compound & symmetry & case & functional & remark & result \\
\hline
kononovite (NaMgSO$_{4}$F) & - & neutral antisite Mg on the S sublattice (Mg$_{S}$), 32-atom cell & N12 & - & onset of strong absorption (10 per μm) 7.851 eV; reflectance at 589 nm 3.401 %; refractive index at 589 nm 1.402; extinction coefficient at 589 nm 0.190; refractive index at 193 nm 1.689; extinction coefficient at 193 nm 0.056 \\
WNi2Co & Ama2 & - & RPA@r²SCAN & doubtful: it includes the strain energy of another functional's geometry & energy of formation 0.03 eV/atom \\
Bi2OS2 & C2/m & sheet, 1 layer & HSE06+D3 & - & ionization energy 5.84 eV \\
Co$_{2}$AuAgSn$_{4}$ & C2/m & - & MACE-MPA-0 (machine-learned potential) & - & elastic Debye temperature 241.5 K \\